Task: estimate the r2SCAN meta-GGA result for TiOF in P42/m.
Answer: bulk modulus 143 GPa

Q: What does HSEsol give for Ge3Te4 in R-3m?
A: The formation energy is -0.03 eV/atom.

Task: estimate the r2SCAN+rVV10 result for Au2InTe3(010) in Cc.
Answer: surface energy 0.36 J/m2

Q: What does r2SCAN, from the optical spectrum give for Ba5YO6 in C2/m?
A: The plasma energy of the free electrons is 2.58 eV.

Task: estimate the r2SCAN+U result for CrP2O7 in P21/c.
Answer: shear modulus 46 GPa and Young's modulus 116 GPa

Task: estimate the Boltzmann equation in r2SCAN+rVV10, with As's mass set to 31 result for chalcopyrite BeSiAs2 in I-42d (temperature: 300, mass of: As, mass: 31.0).
Answer: share of the lattice thermal conductivity that is tunnelling between modes at 300 K by the Boltzmann equation in r2SCAN, with one element's mass changed 0.32 %, share of the heat-carrying phonons' scattering that is by four-phonon collisions at 300 K by the Boltzmann equation in r2SCAN, with one element's mass changed 6.4 %, free path beyond which half of the heat is carried at 300 K by the Boltzmann equation in r2SCAN, with one element's mass changed 861.2 nm, lattice thermal conductivity along a at 300 K by the Boltzmann equation in r2SCAN, with one element's mass changed 109.81 W/(m K), lattice thermal conductivity along b at 300 K by the Boltzmann equation in r2SCAN, with one element's mass changed 109.81 W/(m K) and lattice thermal conductivity along c at 300 K by the Boltzmann equation in r2SCAN, with one element's mass changed 108.97 W/(m K)

Q: What does r2SCAN meta-GGA give for Sc4NiRh(110) in I422?
A: The surface energy is 1.40 J/m2.

Task: estimate the strained cells' levels (r2SCAN, without spin-orbit coupling) result for B3 BeTe.
Answer: holes' deformation potential 2.1 eV

Task: estimate the OFR2 result for L10 NiPt.
Answer: net magnetic moment 0.53 μB/atom
Experimentally, NiPt (disordered, Fm-3m) has a saturation moment per atom of 0.25 μB (disordered, vibrating sample magnetometer).

Q: What does r2SCAN meta-GGA give for GdTiO3 in Pnma?
A: The shear modulus is 81 GPa and the Young's modulus is 213 GPa.

Task: estimate the r2SCAN meta-GGA result for RbIr4Sb12(301) in Im-3.
Answer: surface energy 0.91 J/m2

Task: estimate the r2SCAN meta-GGA result for Cu2CdSnTe2Se2(010) in Fmm2.
Answer: surface energy 0.36 J/m2

Task: estimate the r2SCAN meta-GGA result for ZnInGeAs3(301) in C222.
Answer: surface energy 0.62 J/m2

Q: What does r2SCAN meta-GGA give for PaSc2Fe(021) in Pnma?
A: The surface energy is 1.42 J/m2.

Task: estimate the the bands' velocities (r2SCAN, with PBEsol's spin-orbit correction) result for Ti3CBi in Cmcm.
Answer: plasma energy in r2SCAN 2.89 eV

Q: What does r2SCAN+rVV10 give for Ti2ReHg in P4/mmm?
A: The volume is 16.5 Å³/atom.

Q: What does r2SCAN meta-GGA give for MgZr2Cu in P4mm?
A: The bulk modulus is 77 GPa.

Q: What does r2SCAN+rVV10 with independent particles and HSE06's gap give for double perovskite NiMnIn2O6?
A: The Abbe number is 10.9, the spread of the onset of absorption between polarisations is 0.02 eV, the electronic permittivity by independent particles is 5.74 and the absorption coefficient at 589 nm is 0.00 per μm.

Q: What does r2SCAN meta-GGA give for Li2CdSn in Fm-3m?
A: The density is 5.46 g/cm³, the energy above competing phases is 40 meV/atom and the states at Fermi level is 0.30 per eV per atom.

Task: estimate the HSE06 hybrid DFT result for BaMn2Ru4O11 in C2/c.
Answer: computed least direct gap 0.23 eV

Q: What does r2SCAN meta-GGA give for monazite-type LaAsO4 in P21/c?
A: The density is 5.53 g/cm³, the energy above competing phases is -186 meV/atom and the cohesive energy is 5.64 eV/atom.

Task: estimate the r2SCAN meta-GGA result for PbCd2O4 in Pbam.
Answer: density 8.78 g/cm³, energy above competing phases -14 meV/atom and cohesive energy 3.51 eV/atom

Task: estimate the r2SCAN meta-GGA result for Eu2Ni2SiC in Immm.
Answer: formation energy -0.42 eV/atom

Task: estimate the r2SCAN with the gap of HSE06, with independent particles result for BaLaMgRuO6 in F-43m.
Answer: film's extinction coefficient k at 365 nm 0.41 and film's refractive index n at 365 nm 2.24